Simulation summary

Calculations on MnNiCu<sub>2</sub> (I4/mmm) with r²SCAN yield a Ni NQCC (absolute value) of 16.0 MHz, a highest-frequency Ni NQR line of 8.01 MHz, an EFG tensor eigenvalue V<sub>zz</sub> for Cu of -1.25 ×10²¹ V/m², an asymmetry parameter of the electric field gradient at Cu of 0.00, a Cu NQCC (absolute value) of 6.63 MHz and a highest-frequency Cu NQR line of 3.31 MHz.
With r²SCAN, we obtain for TmAsSe (Pnma) a wavelength of the dip in R(λ) of 410 nm and a dip reflectance of 30 %.
With r²SCAN, we obtain for Sr4AlNbO8 (P21/c) an average QTAIM charge of Sr of 1.61 e, an average QTAIM charge of Al of 2.54 e, an average QTAIM charge of Nb of 2.81 e and an average QTAIM charge of O of -1.47 e.
Calculations on Ni<sub>2</sub>RhCu<sub>5</sub> (C2/m) with r²SCAN yield an EFG tensor eigenvalue V<sub>zz</sub> for Ni of -1.66 ×10²¹ V/m², an asymmetry parameter of the electric field gradient at Ni of 0.27, a Ni NQCC (absolute value) of 6.50 MHz, a highest-frequency Ni NQR line of 3.29 MHz, an EFG tensor eigenvalue V<sub>zz</sub> for Rh of -3.65 ×10²¹ V/m² and an asymmetry parameter of the electric field gradient at Rh of 0.19.